First-principles data

According to SG4, CuZnIn (space group F-43m) (on the lattice of PtZnIn) has a lowest optical phonon at the zone centre (negative if imaginary) of 105.4 cm⁻¹.